{"compound": "cubic boron monophosphide", "system": "(110) facet, 11.3 Å slab", "method": "PBEsol+D3(BJ)", "surface formation energy [J/m^2]": 2.68}
{"compound": "TaNb2N3", "space_group": "Amm2", "method": "AM05", "electronic DOS in a window of about ±0.4 eV centered on the Fermi energy [states/eV per atom]": 0.109}
{"compound": "Ni3Ru5Ge2Si2", "space_group": "Pm", "method": "MACE-MPA-0 (machine-learned potential)", "Hill-averaged shear modulus GH [GPa]": 61.50, "VRH-averaged elastic modulus E [GPa]": 168.1, "maximum zone-centre phonon frequency ω_max of the modelled cell [1/cm]": 295.9, "ΔH_mix relative to Ni4GeSi (Pmn21) and Ru4GeSi (Pmn21) [meV atom⁻¹]": 11.90}
{"compound": "Ga2AlAs2Sb", "space_group": "Imm2", "system": "neutral point defect V_{Ga} (next to 4 As), vs. pure elements, 30 atoms/cell", "method": "GGA-PBEsol", "remark": "doubtful", "defect formation energy [eV]": 3.06}
{"compound": "LiOsO3 (lithium osmate)", "space_group": "R-3c", "system": "(11-20) facet, 7.6 Å slab", "method": "GGA-PBE", "remark": "doubtful: it includes the strain energy of another functional's geometry", "surface formation energy [J/m^2]": 1.24}
{"compound": "SiO2", "space_group": "C2221", "system": "(110) surface, 13.0 Å film", "measured": "SiO2 (amorphous): ionisation energy 9.4 eV", "method": "GGA-PBEsol", "ionisation energy [eV]": 6.49}
{"compound": "perovskite MgCNi3", "system": "neutral point defect V_{Mg}, supercell size: 35 atoms", "method": "GGA-PBE", "mean outward relaxation of the nearest neighbours around the defect [Å]": -0.067, "largest displacement of a host atom [Å]": 0.074}
{"compound": "rock-salt lead monoselenide", "system": "(001) facet, 9.3 Å slab", "measured": "PbSe (Fm-3m): electron affinity 4.2 eV", "method": "GGA-PBE", "electron affinity (EA) [eV]": 3.74}
{"compound": "NbS2 (niobium(IV) sulfide)", "space_group": "P63/mmc", "system": "freestanding sheet, 5 ML", "method": "PBE+D3(BJ)", "electronic DOS in a window of about ±0.2 eV centered on the Fermi energy [states/eV per atom]": 0.853}
{"compound": "skippenite (Bi2Se2Te)", "space_group": "R-3m", "system": "neutral Li interstitial, 35-atom cell, from the pure elements", "method": "r2SCAN+rVV10", "remark": "doubtful: it includes the strain energy of another functional's geometry", "defect formation energy [eV]": -1.06}
{"compound": "Hf2TiCN2", "space_group": "Imm2", "system": "(010) facet, 6.8 Å slab", "method": "GGA-PBE", "electronic DOS in a window of about ±0.2 eV centered on the Fermi energy [states/eV per atom]": 0.285}
{"compound": "SnSiO4", "space_group": "C2221", "system": "(110) surface, 15.3 Å film", "method": "GGA-PBEsol", "computed band gap [eV]": 2.55}
{"compound": "B4P2AsSb", "space_group": "Pmm2", "method": "r²SCAN", "mean atomic volume [Å3/atom]": 13.6}
{"compound": "bcc elemental iron", "space_group": "Im-3m", "measured": "saturation moment per atom 2.2 μB (bcc, 0 K)", "method": "GGA-PBEsol", "total magnetic moment per atom [μB/atom]": 2.19}
{"compound": "SnGeSi10", "space_group": "Pm", "method": "mBJ", "electron effective mass m* [mₑ]": 0.29}
{"compound": "Ta2NbC3", "space_group": "Immm", "system": "(010) facet, 4.4 Å slab", "method": "GGA-PBE", "remark": "doubtful", "electronic DOS in a window of about ±0.2 eV centered on the Fermi energy [states/eV per atom]": 0.337}